Computed values

Formula	System	Functional	Shortest adsorbate–surface H–W distance (H of the adsorbate, W of the surface) [angstrom]	Hf height of the precursor above the pristine layer's top heavy atom [angstrom]	net charge of the adsorbed molecule by Bader charge analysis [e]
W (110), bare	tetrakis(dimethylamido)hafnium adsorbed on a full inhibitor layer of butanoic acid (bound by nPrCOOH → C4H7O* + O* + ½ H2; 4.0 per nm²), less one molecule per cell,, lateral cell area: 1.48 nm²	r²SCAN+rVV10	2.91	0.5	0.05